Compound & Symmetry & Case & Theory & Remark & Result \\
\hline
radium palladium chloride RaPdCl6 & R-3m & - & GGA-PBEsol & doubtful & direction-averaged optical dielectric constant 6.273; static refractive index n(0) averaged over directions 2.505 \\
GaAl3P4 & Pmm2 & -1.5% biaxial strain in the (100) plane & GGA-PBEsol & doubtful & direction-averaged optical dielectric constant 8.861; static refractive index n(0) averaged over directions 2.977 \\
AlGa2PAs2 & Imm2 & - & GGA-PBEsol & doubtful & direction-averaged optical dielectric constant 11.53; static refractive index n(0) averaged over directions 3.396 \\
Sb6TeO12 & R-3 & - & HLE16 & - & direction-averaged optical dielectric constant 3.783; static refractive index n(0) averaged over directions 1.945; signed birefringence (nε − nω) 0.278 \\
Ti-Au-Al-Ga compound Ti2Au2AlGa & P-4m2 & - & GGA-PBEsol & doubtful & direction-averaged optical dielectric constant 24.98; static refractive index n(0) averaged over directions 4.998 \\
delafossite copper indium oxide & - & uniaxially strained by -1% along [1-100] & GGA-PBEsol & doubtful & direction-averaged optical dielectric constant 5.521; static refractive index n(0) averaged over directions 2.350 \\
NaBrF6 & R-3m & - & EV93 & - & direction-averaged optical dielectric constant 2.278; static refractive index n(0) averaged over directions 1.509; signed birefringence (nε − nω) -0.018 \\
gallium aluminum arsenide GaAlAs2 & P-4m2 & - & GGA-PBEsol & doubtful & direction-averaged optical dielectric constant 11.41; static refractive index n(0) averaged over directions 3.379 \\